Simulation summary

LDA run on Mg2Si [Fm-3m], -0.8% biaxial strain in the (001) plane finished: strain energy = 1.179 meV atom⁻¹, mean biaxial stress (tension positive) = -1.147 GPa
PBEsol run on TaKO3 [Pm-3m, #221], uniaxial [001] strain of -3% finished: minimum optical phonon frequency ω_min at the Γ point (imaginary modes negative) = -116.2 cm^-1